4H-SiC substrate with its polar faces covered by nitrided SiO2, O atom (bonded to 2 Si at 1.59 to 1.61 Å with an angle of 137°; 3.7 Å from the defect's centre; 3.1 Å into the amorphous SiO2 from the interface at the Si face (0001) of 4H-SiC) at a Si dangling bond (backed by three C) with added F (charge 0; at the interface at the Si face (0001) of 4H-SiC) in a stack | HSE06 (remark: one small model of the interface) | intrinsic-atomic-orbital (IAO) charge of O (ground state) -0.92 e